compound; functional; remark; result
Ir(111)/BiOCl(001) (matlockite type) stack; r2SCAN+rVV10 with HSE06 band edges; -; n-SBH 0.46 eV
interface between W3Ga and a-Al2O3; r²SCAN; a learned potential made the glass; "work function of the separated electrode 4.324 eV; work per unit area to separate the interface without relaxation 1.356 J m-2"
BaPd(010) (Cmcm)/InGaSb2(001) (P-4m2) [zincblende (100)] contact; r2SCAN+rVV10 with HSE06 band edges; this method failed a lab check: a barrier's change between two metals on one substrate; "n-SBH 0.11 eV; p-SBH 0.00 eV"
interface between crystalline WC and a-Al2O3, with 4.5 interfacial O atoms per nm²; r²SCAN; "a learned potential made the glass; this method failed its lab check"; effective workfunction Φ_eff 5.521 eV
BaZnOS(010) (Cmcm)/KBiS2(10-14) (R-3m) stack; r2SCAN+rVV10; -; "work of separation per unit area 0.39 J m-2; shortest interatomic distance across the interface 2.93 Å; interface dipole potential step ΔV 0.65 eV"
β-Al0.5In0.25Ga1.25O3/β-Ga2O3 on β-Al0.5In0.25Ga1.25O3(010); a dielectric-dependent hybrid + spin-orbit coupling; -; "band offset CBM(β-Ga2O3) − CBM(β-Al0.5In0.25Ga1.25O3) -0.234 eV; calculated band gap Eg of β-Al0.5In0.25Ga1.25O3 5.135 eV; calculated band gap Eg of β-Ga2O3 4.993 eV"
Ag(111) on GeO2(110) (rutile structure); r2SCAN+rVV10; this method failed a lab check: a work of adhesion's change between two substrates; "interface separation energy 1.03 J m-2; work of adhesion (capped at twice the metal surface energy) 1.03 J m-2; wetting angle 99 °"
Ni(100) (Fm-3m)/LiNbO3(11-20) (R3c) stack; r2SCAN+rVV10; this method failed a lab check: work of separation; work of separation per unit area 1.88 J m-2